First-principles data

Crystal	Case	Functional	Remark	Thermodynamic transition level ε(+2/+1) relative to the valence band maximum of amorphous Si3N4 [eV]
N dangling bond (backed by two Si) with Se in place of the N near the interface of SiO2 on Si3N4	4.4 Å into the amorphous Si3N4 from interface 1	HISS	one site in one model; the glass itself may hold the carrier; the same calculation in HSE06 missed its lab check	0.89